Ti2VSi3 in Amm2 by PBEsol+DMFT -> max. long-lived d moment (PM state) 0.418 μB, maximum short-time (τ = 0) d-shell moment 1.915 μB, quasiparticle mass renormalization 1.268
KTaF$_6$ in P4$_2$/mcm by r2SCAN meta-GGA -> enthalpy of formation -3.5 eV atom⁻¹
PtSn$_2$S$_3$Se$_3$ in P3m1 by SCAN+rVV10 -> volume 23 Å³/atom
Ir$_2$Si in Fm$\bar{3}$m by HSE06 hybrid DFT (remark: without LO-TO splitting) -> top zone-centre optical mode 386 cm⁻¹
Cd$_6$HgTe$_7$ in R3m by DFT (PBEsol) (remark: without LO-TO splitting) -> top zone-centre optical mode 160 cm⁻¹
SnGe$_2$Sb$_2$Te$_6$ in R3m, at a pressure of 4 GPa by r2SCAN+rVV10 (remark: without LO-TO splitting) -> top zone-centre optical mode 194 cm⁻¹
VGaO2 in R-3m by HSE06 hybrid DFT (remark: doubtful: the cells may be in different spin or electronic states, so their differences needn't come from the stated change) -> near-Fermi-level density of states (DOS, window half-width ≈ 0.2 eV) 0.402 states/eV per atom, average band velocity magnitude at E$_F$ 4.044 10⁵ m/s
ScAl$_4$As$_5$ in I$\bar{4}$ by r2SCAN meta-GGA -> wavenumber of the lowest-lying optical phonon at the Brillouin zone centre (negative if imaginary) 99.04 cm⁻¹, relative permittivity ε$_r$ (electronic contribution, averaged over directions) 8.494, polarization-averaged long-wavelength refractive index 2.914, birefringence (n$_e$ − n$_o$) 0.003